Computed values

Within HSEsol, titanite-type CaSi2O5 (space group C2/c) is found to have an orientation-averaged shear modulus G of 80.8 GPa, an isotropic Young's modulus of 212 GPa, a Poisson coefficient ν in the isotropic approximation of 0.310, a C11 of 284 GPa, a C12 of 95.7 GPa and a C13 of 98.9 GPa.